Simulation summary

compound  symmetry  case  functional  result
Al1 Co1 Cu1  F-43m, No. 216  (110) face, 9.7 Å slab  DFT-PBEsol  electronic density of states near the Fermi level (within about 0.2 eV) 0.840 states/eV per atom; spin polarization near the Fermi level -44.13 %; largest local spin magnetic moment μ_spin 1.031 μ_B
Al1 C1 W1 Zr1  P-6m2, No. 187  -  PW91  electronic density of states near the Fermi level (within about 0.4 eV) 0.506 states/eV per atom
ordered Hf0.8Zr0.2N  Immm, No. 71  -  MACE-MPA-0 (machine-learned potential)  E_form -1.80 eV/atom
V2CSi  R-3m  N substituting for C, 14.3% N  DFT-PBEsol  a 2.872 angstrom; unit-cell parameter c 18.90 angstrom; average bond length at the dopant site (6 nearest neighbors) 1.973 angstrom; change in cell volume per atom -0.081 %